Simulation summary

Q: What does GGA-PBEsol give for the point defect Ni(Al) in LaYAl2 (space group Fm-3m, cubic) (site fraction 1/16)?
A: The DOS within ~0.4 eV of E_F is 0.574 states/eV per atom.

Task: estimate the r²SCAN result for the neutral point defect V(Ga) (site 4 of 4) in Ga2Al2N3As (space group Cm, monoclinic) (32 atoms/cell).
Answer: DOS within ~0.4 eV of E_F 0.074 states/eV per atom

Q: What does BLYP give for the neutral point defect Se(i) in NaCr5Se8 (space group C2/m, monoclinic) (28 atoms/cell)?
A: The cell spin magnetic moment is 30 μ_B and the largest atomic spin magnetic moment is 2.837 μ_B.

Task: estimate the HSE result for the point defect Sn(V) (7-fold site) in nickel(II) metavanadate (space group Amm2, orthorhombic) (site fraction 1/8).
Answer: calculated largest gap near E_F 1.261 eV, calculated highest occupied to lowest unoccupied eigenvalue gap 0.679 eV, cell spin magnetic moment 7 μ_B and largest atomic spin magnetic moment 1.701 μ_B